First-principles data

[r2SCAN shifted to the HSE06 gap] beta-Ca3Al2N4: n(589 nm) at 8° from c = 2.21, real part of the refractive index for E ∥ b at 589 nm = 2.25, index of refraction at 589 nm approximately perpendicular to the bc-plane = 2.25
[DFT (r2SCAN)] Ni2Ta9Se6 [#189]: nearest-neighbour bond length d(Ni–Ta) = 2.49 Å, nearest-neighbour bond length d(Ta–Se) = 2.52 Å
[r2SCAN+rVV10 shifted to the HSE06 gap] Cs2NbI2Br4 [#139]: n(0) = 2.09, ion-clamped dielectric constant = 4.39, n at 589 nm = 2.01, Δn(λ → ∞) = 0.105, birefringence value (Δn) at λ = 589 nm = 0.015, direct absorption onset at α = 1 μm⁻¹ = 1.55 eV
[hybrid DFT (HSE06)] In2Te2S [#12]: calculated E_g (direct) = 2.07 eV, calculated band gap including spin-orbit coupling = 1.78 eV, calculated minimum direct band gap with spin-orbit coupling = 1.93 eV